DFT results

| Crystal | Space group | Method | Result |
|---|---|---|---|
| PdSeSn | P2<sub>1</sub>3 | r2SCAN | DOS at the Fermi level (SOC included) 0.11 per eV per atom |
| CoCrMnO<sub>4</sub> | Imma | r2SCAN+U | rigidity modulus 65.9 GPa; E-modulus 177 GPa; transverse contraction ratio 0.34; crystallographic density D<sub>x</sub> 5.29 g cm⁻³; modulus of hydrostatic compression 190 GPa; universal anisotropic index 0.58 |